r2SCAN+rVV10 gives an Ir adatom on Mo(110) a distance to the nearest Mo atom (at its lowest site) of 2.42 Å, a height above the clean surface's outermost atom (at its lowest site) of 1.80 Å, a Bader charge (at its lowest site) of -0.86 e and a magnitude of its Hirshfeld spin moment (at its lowest site) of 0.00 μB.